At the HSE level, Zr2V3Ir in R-3m shows a C44 of 97.75 GPa and a Poisson's ratio from the Hill-averaged bulk and shear moduli of 0.311. According to r²SCAN, the (100) surface of V4Ru4Ni5 in I4/m (9.2 Å thick film) has a work function Φ of 4.27 eV. At the N12-SX level, a (10-10)-oriented slab of AlSiO3 (approximately 8 Å thick, indexed in the unit cell of the ordered structure) shows an electron affinity (EA) of 1.59 eV. According to GGA-PBEsol, the (10-10) surface of Co2NiSi3 in P-3m1 (13.5 Å film) has a density of electronic states g(E) within roughly 0.2 eV on either side of the Fermi level of 0.586 states/eV per atom. At the LDA level, InGaS3 in P61 (remark: doubtful: it includes the strain energy of another functional's geometry) shows a formation energy from the elements of -0.74 eV per atom. According to r²SCAN, Cd substituting for Al in LuAlO3 in Imma (1 in 8) has a cell spin magnetic moment of 1 μB and a maximum spin magnetic moment on a single atom of 0.143 μB. According to r2SCAN+D3(BJ), the (100) surface of InGa2Al2P5 in I-4m2 (7.8 Å thick film) (remark: doubtful: it includes the strain energy of another functional's geometry) has a γ_surf of 1.05 J/m². According to r²SCAN, a neutral Sc vacancy (next to 1 B and 5 Cl) in Sc4BBrCl4 in C2/m (30-atom cell, from the pure elements) has an E_f of 1.73 eV. According to r²SCAN, the (11-20) surface of YH2Cl in P6/mmm (15.2 Å film) has an electron affinity (EA) of 3.39 eV. At the GGA-PBEsol level, the (100) surface of SrMg2Bi2 in C2/m (9.8 Å thick film) shows a γ_surf of 0.67 J/m². According to r²SCAN, a neutral vacant yttrium site (Va_Y) (14-fold site) in Y5Ag2In in I4/mcm (32 atoms/cell) has an average displacement of first-nearest-neighbor atoms away from the defect site of -0.028 Å and a maximum atomic displacement in the host lattice of 0.143 Å. At the GGA-PBEsol level, a neutral vacant silicon site (Va_Si) in Zr6MnSi2 in P31m (27 atoms per supercell, pure elements as reference) shows an E_f of 3.60 eV.